optB88-vdW run on HfS2 (R-3m), sheet, 1 layer finished: cleavage energy = 0.41 J m-2
r²SCAN+D3(BJ) run on InClBr2 (C2), atomically thin sheet, layer number N = 1 finished: cleavage energy = 0.17 J m-2
DFT-LDA run on CaPb2Br6 (calcium lead bromide) (C2/m), atomically thin sheet, 2-layer-thick film finished: cleavage energy = 0.19 J m-2
rev-vdW-DF2 run on HfSeTe (P-3m1), atomically thin sheet, layer number N = 1 finished: cleavage energy = 0.32 J m-2